Computed values

Task: estimate the r2SCAN+rVV10 result for ZnEt2 adsorbed on amorphous HfO2 with 6.7 F per nm² (molecularly adsorbed at 0.84 per nm²) (remark: not checked against measurements; one small patch, and a learned potential made the glass; the surface is metastable, as it has a lower form; a bond of the surface opens).
Answer: ΔE_ads (negative means binding) -1.22 eV

Q: What does rev-vdW-DF2//r2SCAN+rVV10 give for CF4 adsorbed on dried amorphous SiO2, with strained, exposed Si and 1.4 free OH per nm² (coverage 0.69 per nm², intact) (remark: the same calculation in r2SCAN+rVV10 missed its lab check; one small patch, and a learned potential made the glass; the surface is metastable, as it has a lower form)?
A: The ΔE_ads (negative means binding) is -0.24 eV.

Q: What does r2SCAN+rVV10 give for SiMe2(NMe2)2 adsorbed on amorphous Al2O3 with 7.2 OH per nm² (molecularly adsorbed at 0.90 per nm²) (remark: not checked against measurements; one small patch, and a learned potential made the glass; the surface is metastable, as it has a lower form)?
A: The ΔE_ads (negative means binding) is -1.41 eV.

Q: What does vdW-DF2 give for SiH2(NEt2)2 adsorbed on Ru(0001), with a full layer of H in fcc hollows (coverage 0.63 per nm², intact) (remark: not checked against measurements; at best metastable, as a reacted form is lower in r2SCAN+rVV10)?
A: The ΔE_ads (negative means binding) is 0.46 eV.

Task: estimate the rev-vdW-DF2 result for GeH4 on bare C54-phase TiSi2(001) (molecularly adsorbed at 0.64 per nm²) (remark: not checked against measurements; partly dissociated, with a bond stretched by over 18%; the thin slab distorts; the surface is metastable, as it has a lower form; at best metastable, as a reacted form is lower in r2SCAN+rVV10).
Answer: ΔE_ads (negative means binding) -0.52 eV

Q: What does RPBE-D3//r2SCAN+rVV10 give for CF4 adsorbed on a free sheet of graphene (coverage 0.77 per nm², intact) (remark: not checked against measurements)?
A: The ΔE_ads (negative means binding) is -0.12 eV.

Task: estimate the rev-vdW-DF2 result for atomic F adsorbed on bare TiN(111), ending in Ti (adsorbate loading of 1.08 per nm²) (remark: the same calculation in r2SCAN+rVV10 missed its lab check).
Answer: ΔE_ads (negative means binding) -6.57 eV and adsorption energy relative to ½ F2 -5.39 eV

Q: What does ωB97M-V//r2SCAN+rVV10 give for 1,3-dimethylimidazol-2-ylidene adsorbed on Si(100)-(2×1), with one Cl on each dimer atom (coverage 0.85 per nm², intact) (remark: not checked against measurements; a bond of the surface opens)?
A: The ΔE_ads (negative means binding) is -1.19 eV.

Q: What does HSE06-D3//r2SCAN+rVV10 give for AlEt3 adsorbed on bare amorphous InGaZnO4 (molecularly adsorbed at 0.86 per nm²) (remark: not checked against measurements; one small patch, and a learned potential made the glass; counts from the monomer, though the vapour can be largely dimers; at best metastable, as a reacted form is lower in r2SCAN+rVV10)?
A: The ΔE_ads (negative means binding) is -2.75 eV.

Q: What does r2SCAN+rVV10//rev-vdW-DF2 give for the WO2Cl2 adsorbate on W(110) (remark: the same calculation in rev-vdW-DF2 missed its lab check; a pose with a barely broken bond is lower; some starts fell apart, so it may be short-lived)?
A: The binding energy to the surface (negative if bound) is -4.62 eV and the formation energy w.r.t. W(s) + HCl(g) + H2O(g) + H2(g) is -5.18 eV.

Q: What does rev-vdW-DF2 give for MgCp2 adsorbed on θ-TaN(0001), with a full layer of NH in the places of the next N (molecularly adsorbed at 1.12 per nm²) (remark: not checked against measurements; an idealized termination)?
A: The ΔE_ads (negative means binding) is -0.48 eV.

Task: estimate the RPBE//rev-vdW-DF2 result for the CF4 adsorbate on Co(0001) (remark: the same calculation in rev-vdW-DF2 missed its lab check).
Answer: binding energy to the surface (negative if bound) 0.06 eV and E_form (ref. HF(g), CH4(g), H2(g)) 3.03 eV